AlN(0001) with 0.75 ML F (three per four top-layer Al atoms), recoil ejection of N from the surface, kick along the outward normal to the N atom, which has 4 N-Al bonds to the surface and lies 2.23 Å below the highest atom, 1.00 nm² cell at 0 K | r2SCAN | mean nitrogen-aluminum bond length to the surface before the kick 1.94 angstrom | q_Bader of the kicked N (before the kick) -2.36 e | average QTAIM charge of the Al atoms directly bonded to it before the impulse 2.42 e